With r²SCAN, we obtain for Ba2CmO4 (Pbam) a c-axis hole effective mass of 1.9 mₑ and a hole effective mass along a of 6.0 mₑ.
With r²SCAN+U, we obtain for Sr2FeInO5 (Cmc21) a c-axis hole effective mass of 2.4 mₑ, a hole effective mass along a of 8.8 mₑ and an effective hole mass parallel to b of 21 mₑ.